Calculated properties

C5H3Cl2HgI2Bi [C2/c]
functional: r2SCAN+D3(BJ)
mean distance from the Bi site to its 2 nearest neighbours: 2.151 Å